According to r²SCAN, a neutral germanium monovacancy in Zr8Ge2C3N3 [P-3m1] (48-atom host supercell) has a density of states within about 0.4 eV of the Fermi level of 0.314 states/eV per atom.

According to HSE06, a neutral C interstitial in TiNbGaC [P-6m2] (32-atom cell) has a density of states within about 0.4 eV of the Fermi level of 0.242 states/eV per atom.

According to r²SCAN, the (110) facet of BiNa2Rb [Fm-3m] (t_film = 11.3 Å) has an ionization energy of 2.67 eV.

At the HSE06 level, a substitutional bismuth impurity at the copper site in delafossite CuLaO2 (on 1 of 8 sublattice sites) shows a calculated widest gap near the Fermi level of 1.128 eV, a calculated gap between filled and empty levels of 0.927 eV and a net spin moment of the cell of 2 μB.

At the PBEsol level, a substitutional tellurium impurity at the bromine site in a sheet of YFBr2 (on 1 of 18 sublattice sites) shows a net spin moment of the cell of 1 μB and a largest spin moment on one atom of 0.625 μB.

According to r²SCAN, SnBaO3 [C2/c] has a formation energy of -2.36 eV/atom.

At the r²SCAN+SOC level, the (110) facet of Ga4Ir2Sc3 [C2/m] (t_film = 7.8 Å) shows a density of states within about 0.2 eV of the Fermi level of 0.621 states/eV per atom.

According to r²SCAN, Al3NiRhRu [P4mm] has a lattice constant a of 2.978 Å and a lattice constant c of 8.646 Å.

At the PBEsol level, the (11-20) facet of HgNa2K2As2 [R-3m] (t_film = 10.6 Å) shows a surface energy of 0.28 J/m2.

At the MGGAC level, a neutral scandium monovacancy (site 1 of 3) in Sc5S7 [C2/m] (36-atom host supercell) shows a density of states within about 0.4 eV of the Fermi level of 0.005 states/eV per atom.

At the SCAN+rVV10 level, VAuAg2Se4 [P-42m] shows a formation energy of -0.30 eV/atom.

According to r²SCAN, the (11-20) surface of CdCo2F6 [P-31m] (10.3 Å film) has a surface energy of 0.67 J/m2.

At the PBEsol level, a (11-20) surface slab of CuKTe (thickness: approx. 11 Å, indexing: ordered cell, substitution: Na for outermost K) shows a calculated smallest direct gap of 1.322 eV.

According to r²SCAN, the (001) facet of Zn2Ti3N [P4132] (t_film = 10.1 Å) has a work function of 3.74 eV.

At the PBEsol level, the (001) surface of PuSb [Fm-3m] (6.1 Å film) shows a calculated band gap of 0.00 eV.

At the HSE12 level, Nb4AlB [P4/mcc] shows a density of states within about 0.4 eV of the Fermi level of 0.398 states/eV per atom.

According to HSEsol, the (10-11) facet of In6Cu7 [R-3m] (t_film = 8.9 Å) (remark: doubtful: it includes the strain energy of another functional's geometry) has a surface energy of 0.82 J/m2.

At the PBEsol level, a (001) surface slab of Pb3S2Br2 (thickness: approx. 8 Å, indexing: ordered cell, substitution: I for outermost Br) shows an electron affinity of 3.78 eV.

At the LDA level, a (0001) surface slab of InZr3 (t ≈ 10 Å, outermost In atoms replaced with Sn) shows a density of states within about 0.2 eV of the Fermi level of 1.284 states/eV per atom.

According to optB86b-vdW, a neutral rhodium monovacancy in AlCuPdRh [F-43m] (32-atom host supercell) has a density of states within about 0.4 eV of the Fermi level of 0.316 states/eV per atom.

According to MS0, a substitutional antimony impurity at the nickel site in Co2NiS4 [I41/amd] (on 1 of 4 sublattice sites) (remark: doubtful: it includes the strain energy of another functional's geometry) has a substitution energy of 1.50 eV.

According to r²SCAN, the (11-20) facet of Ni3Ru5 [P3m1] (t_film = 4.0 Å) has a density of states within about 0.2 eV of the Fermi level of 1.100 states/eV per atom, a spin polarisation near the Fermi level of -18.39 % and a largest spin moment on one atom of 0.914 μB.

At the r²SCAN level, Cr3GaHfSe8 [R3m] shows a largest spin moment on one atom of 3.014 μB.

According to HSE06, a substitutional nickel impurity at the copper site in Al4CuCo3 [P2/m] (on 1 of 4 sublattice sites) has a density of states within about 0.4 eV of the Fermi level of 0.277 states/eV per atom.